Computed values

Pb<sub>3</sub>Sn<sub>2</sub>SSe<sub>4</sub> (No. 139), neutral Se-on-Pb antisite (Se<sub>Pb</sub>) (next to 6 Se), 30-atom simulation cell by DFT-LDA -> theoretical HOMO-LUMO energy gap ΔE<sub>HL</sub> 0.000 eV